Calculated properties

Calculations on a (110)-oriented tetragonal Hf5In3 surface (P4/mmm) (4.3 Å slab) with BLYP yield a work function of 3.3 eV. With HSE03, we obtain for a sheet of NiNb2S4Se2 (C2/m) (2 layers) a density of states within about 0.2 eV of the Fermi level of 0.150 states/eV per atom.